Simulation summary

crystal & symmetry & case & functional & remark & result & experimental value \\
\hline
monoclinic ordered Ta0.5Nb0.5C & C2/m & (100) surface, 11.0 Å thick & DFT-PBE & - & density of electronic states g(E) within roughly 0.2 eV on either side of the Fermi level 0.379 states/eV per atom & - \\
NbS2 & - & neutral Nb-on-S antisite in a sheet, 36-atom cell & DFT-PBEsol & doubtful & work function Φ 5.2 eV & - \\
orthorhombic SnZrHfGeO8 & Pmmm & - & DFT-PBE & doubtful: it includes the strain energy of another functional's geometry & mixing enthalpy with respect to Pmmm HfSn2GeO8 and Pmmm HfZr2GeO8 1.478 meV atom⁻¹ & - \\
orthorhombic In2Y3N5 & Immm & - & DFT (LDA) & doubtful & direction-averaged hole mass mh (harmonic mean) 0.458 mₑ & - \\
C & C2/m & neutral C vacancy (site 2 of 2), 36-atom cell, from the pure elements & rev-vdW-DF2 & - & defect formation enthalpy ΔHf 7.8 eV & - \\
GdAlO3 & C2/m & - & DFT-PBEsol & - & highest spin magnetic moment among all atomic sites 6.776 Bohr magnetons & GdAlO3 (Pnma): ordered moment 6.1 μB (for Gd, below 0.83 of the Néel temperature, neutron diffraction) \\
orthorhombic ordered MnP0.5As0.5 & Pmc2_1 & - & DFT-PBEsol & - & average volume per atom 13 Å3/atom & - \\
monoclinic Mg2GeSiN4 & P2_1 & - & DFT (r2SCAN) & - & mean Mg–neighbor distance (4 nearest neighbors) 2.086 Å & - \\
orthorhombic ordered Sn0.5Si0.5O2 & Pmn2_1 & (100) surface, 7.4 Å thick & CHGNet 0.3.0 (machine-learned potential) & - & surface energy 1.0 J/m^2 & - \\
monoclinic Ga3In3S2Se4 & Cm & two-dimensional structure, 2L & HSE06@PBE & - & computed direct band gap 1.892 eV & - \\
monoclinic Al5YN6 & P2/m & - & DFT-PBE & - & direction-averaged hole mass mh (harmonic mean) 0.510 mₑ & - \\
Na2Cu4S3 & C2/m & neutral Cu-on-Na antisite (13-fold site), 36-atom cell & DFT (r2SCAN) & - & mean outward displacement of first-shell atoms from the defect site -0.036 Å; largest displacement of a host atom 0.167 Å & - \\